amorphous InGaZnO4, O atom (of a hydroxyl; neighbours Ga at 1.93 Å (which has 4 O), Ga at 1.95 Å (5 O); H at 0.978 Å; 0.98 Å from the defect) at interstitial H (charge +1; as a hydroxyl; nearest metals Ga at 2.4 Å, Ga at 2.5 Å, Zn at 2.7 Å, Ga at 3.0 Å and Ga at 3.1 Å)
functional: HSE06 on r2SCAN geometries
remark: such values missed their lab check; a learned potential made the glass
quadrupole coupling C_Q of ¹⁷O: 6.50 MHz
field-gradient asymmetry η: 0.77

amorphous phase of In-Ga-Zn-O with 1:4:1 cation stoichiometry, O atom (bonded to 2 Ga and 1 Zn; 2.61 Å from the defect) at an O vacancy (charge 0; the missing O was bonded to 1 In and 2 Ga; nearest metals Ga at 1.3 Å, Ga at 1.7 Å, In at 2.5 Å, Ga at 3.1 Å and Ga at 3.4 Å)
functional: r2SCAN
remark: such values missed their lab check; a learned potential made the glass
quadrupole coupling C_Q of ¹⁷O: 6.11 MHz
field-gradient asymmetry η: 0.37